Computed values

Compound & Space group & Theory & Result \\
\hline
orthorhombic LaCoHf$_2$N$_4$ & Cmcm & DFT (r2SCAN) & C$_{44}$ 97.6 GPa; C$_{55}$ 106 GPa; C$_{66}$ 113 GPa \\
monoclinic K$_3$Nd(PO$_4$)$_2$ & P2$_1$/m & DFT (r2SCAN) & hole band mass in a direction inclined at 2° to [100] 7.6 m₀; b-axis hole mass m$_h$,b 10 m₀; hole effective mass at 2 degrees from the direction perpendicular to the ab plane 27 m₀ \\
orthorhombic AgZn$_5$ & Amm2 & DFT (r2SCAN) & avg. Bader vol. (Ag) 17.3 Å3; avg. Bader vol. (Zn) 14.0 Å3 \\
Hf4Co7Si6 & Im-3m & DFT (r2SCAN) & volume per atom 13.1 A^3/atom \\
orthorhombic Y$_3$Co$_3$Cu & Cmcm & DFT (r2SCAN) & copper electric field gradient (V$_{zz}$) -5.31 ×10²¹ V/m²; asymmetry parameter of the electric field gradient at Cu 0.38; magnitude of e²qQ/h at the Cu site 28.3 MHz; max. NQR freq. (Cu) 14.5 MHz \\
triclinic C$_{13}$H$_{12}$ClNO$_2$ & P$\bar{1}$ & r2SCAN+rVV10 & nitrogen electric field gradient (V$_{zz}$) -9.11 ×10²¹ V/m²; asymmetry parameter of the electric field gradient at N 0.12; magnitude of e²qQ/h at the N site 4.50 MHz; max. NQR freq. (N) 3.52 MHz; chlorine electric field gradient (V$_{zz}$) 34.1 ×10²¹ V/m²; asymmetry parameter of the electric field gradient at Cl 0.18 \\
monoclinic Sc$_3$Ni$_2$Zn$_4$ & C2/m & DFT (r2SCAN) & spectral width of the hyperbolic regime 0.00 eV; ⟨ε$_2$^inter⟩ (800–2500 nm) 46 \\
orthorhombic Au$_{14}$ZnGa & Cmmm & DFT (r2SCAN) & ⟨ε$_2$^inter⟩ (800–2500 nm) 26 \\
KSrPuCl6 & P-31c & r2SCAN+rVV10 & conduction-band density-of-states effective mass 21 m₀; effective density of states in the conduction band at 300 K 2.3e+21 cm^-3; energy difference from the first conduction band to the next with the same spin 0.00 eV; energy separation to the opposite-spin conduction band minimum 1.65 eV; m$_{dh}$* 24 m₀; effective density of states in the valence band at 300 K 3e+21 cm^-3 \\
tetragonal CeIrIn$_5$ & P4/mmm & DFT (r2SCAN) & volume per atom 23.7 A^3/atom \\
NiGeAs & Pmn21 & DFT (r2SCAN) & NN Ni–As separation 2.36 angstrom; NN Ni–Ge separation 2.39 angstrom \\
rhombohedral Eu$_6$PoO$_{12}$ & R$\bar{3}$ & r2SCAN shifted to the HSE06 gap & n$_o$(589 nm) 2.46; c-axis refractive index at 589 nm 2.47 \\